Calculated properties

TiTa3C4 [Pm-3m] | DFT-PBEsol | modulus of elasticity in shear 234 GPa | Young's modulus 568 GPa
ReRu6Ga5(0 1 0) [Cmmm] | RPBE | RPBE adsorption energy of H -0.24 eV | RPBE adsorption energy of S -1.093 eV | difference in energy of adsorption (H minus S) at the GGA-RPBE level 0.85 eV
LiMn3O(PO4)3 [P21/m] | r2SCAN+U | heat of formation -2.29 eV/atom
MgScAlO4(11-20) [R3m] | r2SCAN+rVV10 | electron affinity (semilocal DFT) 0.86 eV | ionization energy (IE) calculated with a semilocal XC functional 5.94 eV
SrMg5 [P6/mmm], (11-21) surface | DFT-r2SCAN | WF 3.46 eV
Hf15SnO32 [P1] | r2SCAN, with faces that a learned potential relaxed and DFT didn't | formation energy of a 5 nm nanoparticle from MLIP-relaxed slabs (no DFT relaxation) -3.518 eV/atom
RaFe2(PO4)2 [P21/c] | r2SCAN+U | net spin moment 0.00 μB/atom
antiperovskite Tb3AlC | DFT-r2SCAN | average volume per atom 23.6 Å3/atom